According to DFT-PBE, PbHgMo4 (No. 12) (remark: doubtful: it includes the strain energy of another functional's geometry) has an energy of formation of 0.47 eV per atom.

According to DFT-PBE, AlGaAsSb (No. 25) has a volume of 26.8 Å³ per atom.

According to PBE+D3(BJ), PbSiN2 (No. 156) has a lattice constant a of 3.123 Å, a lattice constant c of 7.130 Å, a density of 7.258 g/cm³ and a mean distance to the nearest neighbour of 1.889 Å.

According to DFT-r2SCAN, GeSi7 (No. 12) (+1.5% biaxial strain in the (010) plane) has an energy relative to the unstrained cell of 6.003 meV/atom and a mean in-plane stress, positive in tension of 3.124 GPa.

At the PET-OMat-S (machine-learned potential) level, NbTaCl8 (No. 89) shows an elastic constant C11 of 5.87 GPa, an elastic constant C12 of -1.05 GPa, an elastic constant C13 of 0.61 GPa, an elastic constant C33 of 117.2 GPa and an elastic constant C44 of 0.53 GPa.

At the MACE-MPA-0 (machine-learned potential) level, PbSnCl4 (R-3m) shows an elastic constant C44 of 17.59 GPa.

According to PET-OMat-S (machine-learned potential), ZnRuP2 (R3m) has an energy of formation of -0.07 eV per atom.

At the PET-OMAD-S (machine-learned potential) level, a 2D sheet of VSe2 (remark: without LO-TO splitting) shows a top optical phonon of 368 cm⁻¹.